Simulation summary

bare β-Ga2O3(010), surface Ga atom (bonded to 3 O, and to C of the adsorbate; 0.1 Å above the adsorbate-free surface's top heavy atom; one of 2 alike) beside reacted AlEt3 (split into C4H10Al (on Ga and O) and C2H5 (on Ga)), coverage 0.73 per nm² | r2SCAN ΔSCF on r2SCAN+rVV10 geometries (remark: its lab check passed, but had no case like this; the surface is metastable, as it has a lower form; its calibration, in a metal, may not carry over; other products may be lower) | Ga 2p3/2 BE (vs. E<sub>vac</sub> of the adsorbate-free surface, one-point calibration to experiment): 1122.80 eV